First-principles data

NbTi5O12 (C2/m) by HISS → density of states within about 0.4 eV of the Fermi level 0.351 states/eV per atom